Simulation summary

intermetallic ScCuZnAl [#216], Mn$_\text{Sc}$ defect, site fraction 1/8; DFT (PBEsol); near-Fermi-level density of states (DOS, window half-width ≈ 0.4 eV) 0.318 states/eV per atom; spin polarization around the Fermi energy 3.91 %; total spin moment m$_s$ of the cell 4.301 μ_B; largest atomic spin magnetic moment 3.549 μ_B
copper molybdate [#63], (110) slab, t$_{film}$ = 4.8 Å; HISS; ionization energy 9.72 eV
In$_8$P$_3$As$_5$ [#160], O$_\text{i}^{0}$ defect, 48-site supercell, all Δμ = 0 relative to the elemental phases; r2SCAN+D4 (remark: doubtful: it includes the strain energy of another functional's geometry); E$_f$ -1.61 eV
GaAl$_3$PSb$_3$ [#38]; DFT-LDA; calculated gap between the highest occupied and lowest unoccupied levels 0.176 eV
Pt5NiP [P4/mmm], Sb substituting for P, 1 in 4; DFT (r2SCAN) (remark: not the ground state; doubtful); near-Fermi-level density of states (DOS, window half-width ≈ 0.4 eV) 1.044 states/eV per atom
SiGe [#25], Mg$_\text{Si}$ defect (site 3 of 5), site fraction 1/16; r2SCAN+rVV10; ΔE$_{sub}$ 1.76 eV
Ti$_2$GaGe$_3$ (titanium gallium germanide) [#38]; r2SCAN+SOC; near-Fermi-level density of states (DOS, window half-width ≈ 0.4 eV) 0.329 states/eV per atom
RbCu$_2$Br$_3$ (rubidium copper bromide) [#63], S$_\text{Br}$ defect (4-fold site), site fraction 1/12; B3LYP; calculated widest DOS gap near the Fermi level E$_F$ 1.865 eV; calculated gap between the highest occupied and lowest unoccupied levels 1.517 eV; total spin moment m$_s$ of the cell 1 μ_B; largest atomic spin magnetic moment 0.200 μ_B
intermetallic CoPd$_4$ [#12]; hybrid DFT (HSE06); spin polarization around the Fermi energy -54.35 %; largest atomic spin magnetic moment 2.447 μ_B
Ag$_2$CrO$_2$ (silver chromium oxide) [#164], (10$\bar{1}$0) slab, t$_{film}$ = 5.0 Å; hybrid DFT (HSE06) (remark: doubtful: it includes the strain energy of another functional's geometry); surface formation energy 1.04 J m⁻²
HfPt4Ni3 [C2/m], Co substituting for Ni (next to 4 Ni and 8 Pt), 1 in 12; DFT (r2SCAN); near-Fermi-level density of states (DOS, window half-width ≈ 0.4 eV) 0.725 states/eV per atom; spin polarization around the Fermi energy -42.18 %; total spin moment m$_s$ of the cell 12.31 μ_B; largest atomic spin magnetic moment 2.221 μ_B
intermetallic Nb$_4$Mo [#87], (110) slab, t$_{film}$ = 15.4 Å; DFT-LDA; vacuum work function 3.39 eV
Sr$_2$Ag$_2$ZrSe$_4$S [#8]; BLYP (remark: doubtful: it includes the strain energy of another functional's geometry); ΔH$_f$ -1.36 eV per atom
Sr3Au2Sn3Pb [Cm]; SOGGA; calculated bandgap 0.00 eV
CsCuF$_3$ (cesium copper fluoride) [#140], H$_\text{i}^{0}$ defect, 30-site supercell, all Δμ = 0 relative to the elemental phases; DFT (PBEsol); E$_f$ -0.25 eV
Nd2CN2O2 [P-3m1]; hybrid DFT (HSE06); largest atomic spin magnetic moment 2.824 μ_B